[DFT-r2SCAN] B2 InY [Pm-3m]: ΔHf = -0.6 eV atom⁻¹
[r2SCAN+rVV10] MoPa2 [I4/mcm]: ΔHf = 0.1 eV atom⁻¹
[r2SCAN+rVV10] CoSrN [Cmcm]: ΔHf = -0.6 eV atom⁻¹
[DFT-r2SCAN] Zn2CuPd [P4/mmm]: ΔHf = -0.3 eV atom⁻¹